First-principles data

When NiAs-type titanium arsenide is calculated with r2SCAN, the magnetic moment is 0.00 μB/atom. When LiTlCd2Te4 (Pmn21) is calculated with r2SCAN+rVV10, the magnetic moment is 0.00 μB/atom. We ran r2SCAN on CaZr20Nb6N27 (Fm-3m) and found that its magnetic moment is 0.00 μB/atom. When BaBi2Se4 (Imma) is calculated with r2SCAN, the magnetic moment is 0.00 μB/atom. We ran r2SCAN+rVV10 on Cs2NaSbCl6 double perovskite (Fm-3m) and found that its magnetic moment is 0.00 μB/atom. When Zr3C2Bi3 (C2/m) is calculated with r2SCAN, the magnetic moment is 0.00 μB/atom. We ran r2SCAN on ScZr2Ga (P4/mmm) (remark: the magnetic order is undecided) and found that its magnetic moment is 0.00 μB/atom. We ran r2SCAN on CaSc2Te4 (Pnma) and found that its magnetic moment is 0.00 μB/atom. When Co3Ir5 (C2/c) is calculated with r2SCAN, the magnetic moment is 0.94 μB/atom. When BaNb8O14 (P-3m1) is calculated with r2SCAN (remark: the magnetic order is undecided), the magnetic moment is 0.04 μB/atom. We ran r2SCAN+rVV10 on Ni3GaSb (P-6m2) and found that its magnetic moment is 0.00 μB/atom. We ran r2SCAN on RuNbO4 (P-421m) and found that its magnetic moment is 0.00 μB/atom. When Gd14Cu13AuO42 (R-3) is calculated with r2SCAN (remark: the magnetic order is undecided), the magnetic moment is 0.00 μB/atom. We ran r2SCAN on rubidium fluoride (P63/mmc) and found that its magnetic moment is 0.00 μB/atom. We ran r2SCAN on YPtAsO6 (P-31c) and found that its magnetic moment is 0.00 μB/atom. We ran r2SCAN on GeSi7C8 (P63mc) and found that its magnetic moment is 0.00 μB/atom. When MgHg4TeSe4 (I-4) is calculated with r2SCAN+rVV10, the magnetic moment is 0.00 μB/atom. When Ca9Sb2Te6 (R-3) is calculated with r2SCAN+rVV10, the magnetic moment is 0.00 μB/atom. We ran r2SCAN on ScZr4N5 (I4/m) and found that its magnetic moment is 0.00 μB/atom. We ran r2SCAN on LaMgAgAs2 (P3m1) and found that its magnetic moment is 0.00 μB/atom. When marcasite lithium superoxide is calculated with r2SCAN, the magnetic moment is 0.00 μB/atom. When ZrPt5Al (C2/m) is calculated with r2SCAN, the magnetic moment is 0.00 μB/atom. We ran r2SCAN+rVV10 on Li2SiTeSe2 (Cmc21) and found that its magnetic moment is 0.00 μB/atom. We ran r2SCAN on SrIr3O6 (C2/m) (remark: the magnetic order is undecided) and found that its magnetic moment is 0.10 μB/atom. When Ti7V2PbSnC8 (P3m1) is calculated with r2SCAN (remark: the magnetic order is undecided), the magnetic moment is 0.02 μB/atom. When Sr2YSe3 (I4/mmm) is calculated with r2SCAN+rVV10, the magnetic moment is 0.00 μB/atom. We ran r2SCAN on Mg13Zn7Sb4O28F4 (I-42m) and found that its magnetic moment is 0.00 μB/atom. We ran r2SCAN on MgB2C2 (Pnma) and found that its magnetic moment is 0.00 μB/atom. When Ge2O3(TeO3) (P31m) is calculated with r2SCAN, the magnetic moment is 0.00 μB/atom. When CuC2NH2Br (P-1) is calculated with r2SCAN+D4, the magnetic moment is 0.00 μB/atom. When stishovite (SiO2) (P42/mnm) is calculated with r2SCAN+rVV10, the magnetic moment is 0.00 μB/atom. When CaAg3Zn2V2O12 (Pn-3) is calculated with r2SCAN (remark: the magnetic order is undecided), the magnetic moment is 0.05 μB/atom.